Calculated properties

With ωB97M-V/SMD//B3LYP-D4, we obtain for H₃PO₄-mediated Ge–Si bond hydrolysis in GeH(SiH₃)(OH)–SiH₃ (SiGe cluster model) in water (3 further explicit waters, etchant at 1 mol/L, an alternative to the lowest path found, dissociative path) (remark: this method missed its lab check; ωB97M-V's barriers for Ge and SiGe are far above those from measured etch rates) a largest free energy barrier at 25 °C measured from the reactants or any preceding minimum of 192.8 kJ mol⁻¹. Calculations on Si-N bond breaking by H2O (aqueous, Si3N4 cluster model SiF₃-NHSiF₃) (3 further explicit waters, in pure water, associative path) with PBE0-D3(BJ)/SMD//B3LYP-D4 (remark: this method missed its lab check; ωB97M-V's Si-N barriers are far below those from measured etch rates) yield a largest free energy barrier at 25 °C measured from the reactants or any preceding minimum of 31.7 kJ mol⁻¹ and a log10 of the Eyring rate constant per bond (s⁻¹) in pure water at 25 °C of 7.2. With PBE0-D3(BJ)/SMD//B3LYP-D4, we obtain for water attack facilitated by NH₃(aq) on the SiN_x model cluster Si(NH₂)₂(OH)-N(SiH₃)₂ with rupture of the Si–N bond (3 further explicit waters, etchant at 1 mol/L, an alternative to the lowest path found, associative path) (remark: this method missed its lab check; ωB97M-V's Si-N barriers are far below those from measured etch rates) a largest free energy barrier at 25 °C measured from the reactants or any preceding minimum of 84.2 kJ mol⁻¹. Calculations on neutral aqueous hydrolysis of SiF₃–N(CH₃)₂ (a cluster mimicking SiCN) at the Si–N bond (3 further explicit waters, in pure water, an alternative to the lowest path found, associative path) with ωB97M-V/C-PCM//B3LYP-D4 (remark: this method missed its lab check; a structure keeps a stray imaginary mode; ωB97M-V's Si-N barriers are far below those from measured etch rates) yield a largest free energy barrier at 25 °C measured from the reactants or any preceding minimum of 58.2 kJ mol⁻¹. Calculations on the aqueous cleavage of the Si-H bond of SiF3-H by F⁻ with NH4⁺ (3 further explicit waters, etchant at 1 mol/L, its parts already together, associative path) with DLPNO-CCSD(T)/CBS//B3LYP-D4 plus ωB97M-V/SMD solvation (remark: this method missed its lab check) yield a largest free energy barrier at 25 °C measured from the reactants or any preceding minimum of 78.3 kJ mol⁻¹ and a per-bond log10 TST rate (rate in s⁻¹) for 1 M preassociated etchant at T = 25 °C of -0.9. With ωB97M-V/C-PCM//B3LYP-D4, we obtain for the reaction of the F⁻ anion with Sc(OH)₂(H₂O)–OSc(OH)₂(H₂O) (model compound for Sc₂O₃) that cleaves the Sc–O linkage in water (3 further explicit waters, etchant at 1 mol/L, a path on which the metal first binds the new group) (remark: this method missed its lab check; the metal has fewer neighbors than in many solids, so may react far more easily than its film; the metal may hold too few waters; ωB97M-V's barriers on metals are below measured ones; forms with a further bridge, which can be much lower, were left out) a largest free energy barrier at 25 °C measured from the reactants or any preceding minimum of 31.9 kJ mol⁻¹ and a decadic logarithm of the Eyring–Polanyi rate per bond in s⁻¹ at 25 °C with etchant at 1 mol dm⁻³ of 7.2. Calculations on the aqueous cleavage of the Si-C bond of Si(OH)3-CH2Si(OH)3 (a cluster model of SiC or SiCO) by water (3 further explicit waters, in pure water, an alternative to the lowest path found, direct path with no adduct) with r2SCAN-D4/SMD//B3LYP-D4 (remark: this method missed its lab check) yield a largest free energy barrier at 25 °C measured from the reactants or any preceding minimum of 166.1 kJ mol⁻¹. With ωB97M-V/SMD//B3LYP-D4, we obtain for Si–H bond cleavage in SiH(OH)₂-H by F⁻ in aqueous solution (3 further explicit waters, etchant at 1 mol/L, associative path) (remark: this method missed its lab check) a largest free energy barrier at 25 °C measured from the reactants or any preceding minimum of 73.9 kJ mol⁻¹, a decadic logarithm of the Eyring–Polanyi rate per bond in s⁻¹ at 25 °C with etchant at 1 mol dm⁻³ of -0.1 and a decimal logarithm of the second-order Eyring rate coefficient per bond in dm³ mol⁻¹ s⁻¹ at 25 °C and infinite dilution of -0.1.